First-principles data

formula; space group; method; calculated direct band gap [eV]
Ti3SrBa2O9; Pm; rVV10+U; 2.943